monoclinic Gd3InTa12O36 (gadolinium indium tantalum oxide) (space group Cm) | HSE06 | calculated electronic band gap: 4.8 eV
rhombohedral Sr6YRh(BO3)6 (space group R-3) | HSE06 | calculated direct gap Eg^dir: 4.41 eV